Calculations on FeCu₂Pt intermetallic (P4/mmm, No. 123) with r2SCAN+rVV10 yield a net magnetic moment of 0.9 μB per atom.